Calculated properties

Compound, Space group, Theory, Remark, ΔE_mix vs. Pmma MoPt and Pmma WPt [meV atom⁻¹]
ordered Mo0.5W0.5Pt, C2/m, WC, doubtful: it includes the strain energy of another functional's geometry, -3.590